DFT results

NbP₂ in C2/m was studied in derived from the RPA on formation and cohesion (on PBEsol's orbitals), where its ΔE_f per P atom (RPA) equals -1.15 eV.